r²SCAN+rVV10//rev-vdW-DF2 predicts that gaseous InC6H16NO in the saturated vapor over solid In2(C2H6NO)2(Et)4 (C2H6NO has SMILES NCC[O-]) (molecular crystal, space group P21/c, 2 formula units per primitive cell, hypothetical packing copied from the Al analogue) (remark: the same calculation in rev-vdW-DF2 missed its lab check on differences between like compounds; melting and decomposition are ignored) has a mole fraction at T(P$_{vap}$ = 1 Torr) of 0.0013.
PBE0-D4//rev-vdW-DF2 gives gaseous Er2(OtBu)2(C5H5)4 in the saturated vapor over solid Er2(OtBu)2(C5H5)4 (molecular crystal, space group P21/c, 2 formula units per primitive cell) (remark: the same calculation in rev-vdW-DF2 missed its lab check on differences between like compounds; melting and decomposition are ignored; this method overstates metal-organics' vapor pressures, on average over tenfold; a very soft mode may overstate the entropy and pressure) a mole fraction at T(P$_{vap}$ = 1 Torr) of 0.42.
r²SCAN+rVV10//rev-vdW-DF2 gives gaseous SnC2H6S in the saturated vapor over solid Sn3(Me)6S3 (molecular crystal, space group P21/c, 8 formula units per primitive cell) (remark: the same calculation in rev-vdW-DF2 missed its lab check on differences between like compounds; melting and decomposition are ignored) a mole fraction at T(P$_{vap}$ = 1 Torr) of 5.8e-16.